Task: estimate the r2SCAN meta-GGA result for NbGaAl2 (No. 119).
Answer: mean atomic volume 15.6 Å3/atom

Q: What does r²SCAN+rVV10 give for BaGdTh2As4 (No. 166) (remark: the magnetic order is undecided)?
A: The highest magnetic moment on any atom is 7.06 Bohr magnetons, the net magnetization is 0.00 T, the unsigned degree of spin polarisation at EF is 0.0 % and the energy advantage of parallel spin alignment over the best alternative arrangement is -1 meV per magnetic atom.

Q: What does r²SCAN+U+rVV10 give for Rb2LiFeCl6 (Fm-3m)?
A: The highest magnetic moment on any atom is 4.07 Bohr magnetons, the net magnetization is 0.00 T and the energy advantage of parallel spin alignment over the best alternative arrangement is -10.1 meV per magnetic atom.

Q: What does r²SCAN+U give for MnCr2O6 (No. 136)?
A: The formation enthalpy is -1.98 eV per atom.

Task: estimate the DD-r²SCANH with spin-orbit coupling result for LaH2I (No. 164).
Answer: Eg^dir − Eg (DD-r2SCANH) 0.51 eV

Task: estimate the r2SCAN meta-GGA result for Li2Mo2O7 (C2).
Answer: incompressibility 11 GPa

Q: What does r2SCAN meta-GGA give for CaNi2Ge2 (I4/mmm)?
A: The mean atomic volume is 16.4 Å3/atom.

Q: What does r²SCAN+U give for GdU2O6 (No. 44)?
A: The magnetization M is 0.00 μB per atom.

Q: What does r2SCAN meta-GGA give for RaBa3Ta2O9 (P321)?
A: The formation enthalpy is -3.19 eV per atom.

Q: What does r²SCAN+U+rVV10 give for Bi2VO5 (I4mm)?
A: The calculated band-gap energy is 1.47 eV.

Q: What does r²SCAN+U give for Mg2MnO3 (No. 164)?
A: The mean atomic volume is 9.9 Å3/atom.

Q: What does r²SCAN+rVV10 give for FeTlAs (P4/nmm)?
A: The magnetization M is 0.00 μB per atom.

Task: estimate the a learned potential, which relaxed it where DFT didn't result for BiGaF6 (No. 146).
Answer: MLFF-relaxed volume 11.25 Å3/atom, ΔEf (MLIP-only relaxation) -2.538 eV per atom and ΔE_hull from MLFF-only structural relaxation 120 meV atom⁻¹

Q: What does HSE06 hybrid DFT give for cadmium orthosilicate (No. 70)?
A: The calculated band-gap energy is 3.21 eV.

Task: estimate the r²SCAN+U result for CrVCl4 (No. 15).
Answer: highest magnetic moment on any atom 3.45 Bohr magnetons, net magnetization 0.00 T and energy advantage of parallel spin alignment over the best alternative arrangement -18.2 meV per magnetic atom

Task: estimate the GGA-PBE result for cadmium tetraphosphide (No. 14).
Answer: mass per unit volume 3.72 g cm⁻³ and cohesive energy Ec 3.03 eV per atom
When CdP4 (P21/c) is measured, the density is 3.9 g/cm³ (monoclinic).